{"compound": "1T-TiSe₂", "space_group": "P3̄m1, No. 164", "system": "ultrathin sheet, 1 layer", "method": "optB88-vdW", "work function [eV]": 5.6}
{"compound": "hexagonal NbSi₂", "system": "(0001) face, 10.9 Å film", "method": "DFT (LDA)", "work function [eV]": 4.3, "measured": "NbSi2 (P6222): work function 4.2 eV"}
{"compound": "NbWTe4", "space_group": "Cm", "system": "sheet, 1 layer", "method": "PBE+D3(BJ)", "work function [eV]": 4.9}
{"compound": "IrCo₂Ni", "system": "thin (100)-oriented layer, about 10 Å thick ({100} on the underlying tetragonal axes), with Al for the outermost Co", "method": "DFT-PBE", "work function [eV]": 4.6}
{"compound": "monoclinic YSc₅N₆", "space_group": "C2/m, No. 12", "system": "(100) face, 4.9 Å film", "method": "DFT-PBEsol", "work function [eV]": 3.5}
{"compound": "W2CO", "space_group": "P3m1", "system": "(11-20) surface, 5.9 Å film", "method": "DFT (r2SCAN)", "work function [eV]": 4.2}
{"compound": "NiMoP2", "space_group": "P63/mmc", "system": "(11-20) surface, 8.3 Å film", "method": "DFT-PBE", "work function [eV]": 4.7}
{"compound": "GeSb₂Se₄", "system": "ultrathin sheet", "method": "DFT-PBEsol", "remark": "doubtful", "work function [eV]": 5.6}